Calculated properties

Q: What does DFT-PBE give for V2B3 in Cmcm (compare: mixture)?
A: The band-gap energy calculated with the Perdew–Burke–Ernzerhof functional is 0.00 eV.